DFT results

formula, symmetry, theory, CIELAB lightness, CIELAB a*, yellowness (b*), chroma C*
YLaB12, "Fm-3m, #225", r2SCAN, 50, -12, -16, 20
Ga4ZnCa, "Cmcm, #63", r2SCAN, 89, 0.00, 1, 1
IrCoMnV, "Pmmm, #47", r2SCAN, 81, -2, 0.00, 2
Au3Ag2, "P4/m, #83", r2SCAN, 92, -2, 39, 39
ZnRh2NiC, "P4/mmm, #123", r2SCAN, 81, 1, 7, 7
Sn2Au2Ni3, "R-3m, #166", r2SCAN, 75, 1, 3, 4
Nb3PN, "Cmcm, #63", r2SCAN, 79, 1, -1, 1
In2AuPt, "P-3m1, #164", r2SCAN, 82, 0.00, 9, 9
Ni3RhPt2, P4/mmm, r2SCAN, 87, 1, 3, 3
V2SrSbO8, "C2/m, #12", r2SCAN+U, 44, -12, 6, 13
PtSrSb, "I41md, #109", r2SCAN+rVV10, 71, 0.00, 6, 6
PdNb2Se4S2, "C2/m, #12", r2SCAN+rVV10, 67, 1, -2, 2
Pd8GaBi2, C2/m, r2SCAN, 81, 1, 5, 5
Ga2CoFe, "P4/mmm, #123", r2SCAN, 71, 6, 2, 7
InPd2Ba, "Pmmn, #59", r2SCAN, 78, 1, 11, 12
Ga7RhLa2, "P-4m2, #115", r2SCAN, 83, 0.00, 6, 6
AlGa3Ru4, "Pmmm, #47", r2SCAN, 61, 8, -17, 19
HfZr3Zn4, P4/mmm, r2SCAN, 80, -3, 3, 4
Pd6ScAs, "P4/mmm, #123", r2SCAN, 81, -1, -1, 2
heazlewoodite (Ni3S2), -, r2SCAN, 81, -2, 5, 5
Al3RhY2, "R-3m, #166", r2SCAN, 78, 6, 6, 9
Cu5Al2Si, Pbam, r2SCAN, 85, -1, 0.00, 1
Sn4Ag3RhSr2, "P-4m2, #115", r2SCAN, 78, 7, 13, 15
MgLa3N, "Pm-3m, #221", r2SCAN+rVV10, 80, -1, 3, 3